First-principles data

Formula, Symmetry, System, Theory, Remark, Result
"In-Ga-Zn oxide (amorphous, 3:1:1 metal atomic ratio)", -, "O atom (bonded to 4 In; 3.67 Å from the defect) at an O vacancy holding one H (charge +1; as H on metal; the missing O was bonded to 2 In, 1 Ga and 1 Zn; nearest metals Ga at 1.9 Å, In at 2.4 Å, In at 2.5 Å, Zn at 2.6 Å and In at 3.4 Å)", r²SCAN, such values missed their lab check; a learned potential made the glass, quadrupole coupling C_Q of ¹⁷O -2.96 MHz; field-gradient asymmetry η 0.37
O vacancy near the interface of SiO2 on both polar faces of 4H-SiC, -, "a-SiO2/4H-SiC(000-1) C-face, interface 2, 3.8 Å into the a-SiO2, site bonded to 2 Si", HSE, one site in one model; a metastable level; this method missed its lab check; includes rebonding, mass-weighted displacement ΔQ between the charge states (+1/0) 13.6 amu^½ Å
carbon–osmium neutral-atom pair in isolation, -, most stable electronic state found, scalar-relativistic r²SCAN, -, energy of the next electron configuration found above the lowest (1.5 Å apart) 0.49 eV
clean Ru(0001), -, "ordered monolayer of the carboxylic acid C13H10O2 (R-COOH → RCOO* + ½ H2, R = biphenyl-4-yl), packing density 4.54 molecules/nm², 2 per supercell", rev-vdW-DF2, -, mean number of bonds to the surface 2 per molecule; mean bond length from the molecule's O to the surface's Ru 2.09 Å
Al2O3/Ge(001) interface with a nearby oxygen vacancy, -, "0.4 Å into the amorphous Al2O3 from interface 1, the upper (001) face of Ge against Al2O3, total charge +1, reaction: H in the O vacancy → the vacancy + H on a nearby anion", r²SCAN + harmonic transition-state theory, "one path at one site in one model; an end point may not be fully relaxed; may include a change elsewhere in the stack; only H's modes are counted, with one too many at the saddle; no tunnelling; not checked against measurements", "kinetic isotope effect on the forward rate, hydrogen over deuterium (at 125 °C) 0.5; kinetic isotope effect on the forward rate, hydrogen over deuterium (at 400 °C) 0.7"
elemental rhodium (Rh), Fm-3m, "vacancy-mediated palladium diffusion on the rhodium sublattice, path: the lowest for long-range travel", RPBE, -, migration barrier 1.73 eV
"polar o-phase HfO2 with Ce on 6.25% of cation sites, the dopants occupying neighbouring cation planes one after another, perpendicular to the Pca2_1 c axis", -, "Hf30Ce2O64 cell at zero stress, coherent polarization reversal along the Pbcm pathway, O ions moving across the cation planes", r²SCAN+rVV10, not checked against measurements, "switching barrier 161.7 meV per formula unit; energy of the reversed state relative to the start, with the dopants left in place 0.0 meV per formula unit; spontaneous polarization (half the charge switched along c) 69.2 μC/cm²"
amorphous InGaZnO4 (cooled at 3 K/ps), -, "In atom (bonded to 5 O and 1 H; to 6 O without the defect; 1.93 Å from the defect) at an O vacancy holding one H (charge -1; as H on metal; the missing O was bonded to 2 In, 1 Ga and 1 Zn; nearest metals Zn at 1.7 Å, Ga at 1.7 Å, In at 2.0 Å, In at 2.3 Å and Zn at 3.2 Å)", r²SCAN, "not checked against measurements; a learned potential made the glass; it may ionize in a larger cell; metals trap two of the electrons, and in HSE06 such forms are almost never as stable as charge +1; without the cell's charged background, about 0.2 eV higher per unit of positive charge; with the core hole its sign may differ", initial-state In 1s binding-energy shift (relative to its element's mean in the defect-free film) -0.37 eV; initial-state In 1s binding-energy shift (relative to the same atom without the defect) -0.53 eV
gaseous WCl5(SMe2)⁻, -, "triplet, anion of: pentachloro(dimethyl sulfide)tungsten", ωB97X-D3(BJ), -, shortest W-Cl distance (center to ligand) 2.350 Å; longest W-Cl distance (center to ligand) 2.379 Å; W-S distance 2.542 Å; smallest Cl-W-Cl angle 90 degrees; largest Cl-W-Cl angle 175 degrees; smallest Cl-W-S angle 87 degrees
Co(tmeda)Cl2 + AlH2 → Co(tmeda)Cl + AlH2Cl with each species adsorbed on Al/Co-terminated CoAl(110), -, tmeda: tetramethylethylenediamine, optB88-vdW//rev-vdW-DF2, this method puts whole depositions too far uphill, reaction energy (each species adsorbed separately) -1.41 eV
hafnium(IV) oxide (HfO2), Pca2_1, "hydrogen–hydrogen complex (H_i–H_i), charge +1, spin 1/2, about C1 symmetry, nucleus: Hf with 7 O at 2.03 to 2.27 Å, 4.65 Å from the atom with the most spin", PBEsol on HSE06 geometries, "hardly checked against measurements for such a metal; this charge is never the stable one; the electron may be partly the host's own; the orbital term is left out, and may be large; the isotropic part lacks core polarization", isotropic ¹⁷⁷Hf hyperfine coupling a 23.5 MHz; axial ¹⁷⁷Hf hyperfine coupling b (A∥ = a + 2b) 0.81 MHz
"Te(iPr)2 adsorbed on hydroxylated α-Al2O3(0001), with 15.3 bridging OH per nm²", -, "coverage 0.73 per nm², intact", r²SCAN+rVV10, -, net Bader charge on the adsorbate 0.04 e; vacuum level shift on adsorption -0.06 eV